Computed values

MoSTe (No. 8), point defect V_S⁰ (site 3 of 3), 27-atom supercell | LDA | calculated largest spacing between adjacent energy levels near the Fermi level 0.392 eV | calculated highest occupied to lowest unoccupied eigenvalue gap 0.392 eV
BaCdPF (P4/nmm), neutral Cd vacancy, 32-atom cell, from the pure elements | PBEsol (remark: doubtful) | E_form 1.94 eV